Computed values

Crystal & Symmetry & Functional & Volume [Å^3/atom] \\
\hline
K3Al2GaSb3H3 & Cm & DFT-r2SCAN & 26.0 \\